rhombohedral neodymium oxide fluoride (11$\bar{2}$0), 3.9 Å film / PBEsol / electron affinity (EA): 2.97 eV
AgH3NBr (P21/m), (010) surface, 14.8 Å film / HSE06 / electron affinity (EA): 2.31 eV
Pb$_{3}$S$_{2}$Se (010) (P2$_{1}$/m), 8.4 Å film / WC / electron affinity (EA): 3.24 eV
K$_{3}$NiO$_{2}$ (100) (P4$_{2}$/mnm), 12.0 Å film / r2SCAN / electron affinity (EA): 1.93 eV
Cd$_{2}$ZnSe$_{3}$, thin film exposing the (110) face, about 8 Å thick ({21-30} on the underlying hexagonal axes) / r2SCAN / electron affinity (EA): 3.93 eV
Ba$_{2}$OHI (100) (C2/m), 12.2 Å film / HSE06 / electron affinity (EA): 1.25 eV
BeCN$_{2}$ (100) (I$\bar{4}$m2), 14.8 Å film / HSE06 / electron affinity (EA): 1.66 eV
calcium fluorotitanate, thin film exposing the (001) face, about 8 Å thick, with Cl for the outermost F / PBEsol / electron affinity (EA): 4.80 eV
MgCdZnTe$_{3}$ (010) (Imm2), 6.7 Å film / r2SCAN / electron affinity (EA): 3.39 eV
Cs2RbMnO4 (Imm2), (100) surface, 15.7 Å film / HSE06 / electron affinity (EA): 1.57 eV
β-NaFeO2-type cadmium germanium nitride (010), 3.4 Å film / PBEsol / electron affinity (EA): 4.31 eV
β-sodium azide (10$\bar{1}$0), 6.3 Å film / HSE12s / electron affinity (EA): 2.38 eV
SrCo4Ge6, (001) film, about 8 Å thick (on the ordered crystal's own axes) / PBEsol / electron affinity (EA): 4.32 eV
Zn$_{2}$In$_{2}$O$_{5}$ (11$\bar{2}$0) (R3m), 3.4 Å film / HSE06 / electron affinity (EA): 4.13 eV
Cd3ZnSe3Te (Cm), (010) surface, 4.3 Å film / PBEsol / electron affinity (EA): 3.55 eV
In$_{5}$Ga$_{3}$Te$_{2}$Se$_{6}$ (Cm), atomically thin sheet, 1 layer / rVV10 / electron affinity (EA): 4.56 eV
GaAlBAs$_{3}$ (010) (Cm), 7.5 Å film / PBEsol / electron affinity (EA): 4.52 eV
Sb$_{2}$SeTe$_{2}$ (C2/m), atomically thin sheet, 1 layer / rev-vdW-DF2 / electron affinity (EA): 4.64 eV
NdY$_{3}$S$_{6}$ (010) (P2$_{1}$/m), 5.9 Å film / PBEsol / electron affinity (EA): 4.50 eV
InGaP$_{2}$ (11$\bar{2}$0) (R$\bar{3}$m), 8.0 Å film / WC / electron affinity (EA): 3.92 eV
silver(I) selenate (001) (Fddd), 15.7 Å film / HISS / electron affinity (EA): 4.59 eV
InAl$_{2}$As$_{3}$ (010) (Cc), 6.2 Å film / PBEsol / electron affinity (EA): 4.80 eV
PbN3Br (Pnma), (010) surface, 6.3 Å film / HISS / electron affinity (EA): 3.31 eV
ScSeS (100) (P2$_{1}$), 7.4 Å film / r2SCAN (remark: doubtful: the cells may differ in a second way, such as a distortion that only some of them made, so their differences needn't come from the stated change) / electron affinity (EA): 3.67 eV
HfSn$_{2}$GeO$_{8}$ (010) (Cmmm), 10.0 Å film / HISS+SOC / electron affinity (EA): 5.06 eV
lithia (001) (P4$_{2}$/mnm), 13.8 Å film / HISS / electron affinity (EA): 1.23 eV
ScNbPt$_{2}$Sn$_{2}$ (100) (Pmn2$_{1}$), 4.4 Å film / rev-vdW-DF2 / electron affinity (EA): 4.30 eV
Bi$_{2}$Sb$_{4}$SeTe$_{8}$ (Cm), atomically thin sheet, 2 layers / r2SCAN-L (remark: doubtful) / electron affinity (EA): 4.18 eV
TiP$_{2}$O$_{6}$F$_{2}$ (P$\bar{3}$m1), atomically thin sheet, 3 layers / mTASK / electron affinity (EA): 4.49 eV
MgGa$_{2}$SiN$_{4}$ (100) (I$\bar{4}$2m), 9.1 Å film / PBEsol+D3(BJ) / electron affinity (EA): 5.64 eV
BaCuSb (11$\bar{2}$0) (P6$_{3}$/mmc), 6.8 Å film / r2SCAN / electron affinity (EA): 2.89 eV
YbVO4 (I41/amd), (100) surface, 10.5 Å film / SOGGA (remark: 4f levels left out) / electron affinity (EA): 4.64 eV